Calculated properties

Task: estimate the r2SCAN meta-GGA result for N on O's site in amorphous InGaZnO4 of low density (5.53 g/cm³) (charge +1, as N bonded to an O, with O bonded to Zn at 1.95 Å, Zn at 1.99 Å, and N bonded to Zn at 2.01 Å, In at 2.09 Å, In at 2.14 Å) (remark: a learned potential made the glass; the holes would rather be in the valence band).
Answer: O-N bond length 1.568 Å, highest harmonic wavenumber of the defect's atoms, with the host held 725 cm-1, Bader charge of that O -0.87 e and Bader charge of that N -0.87 e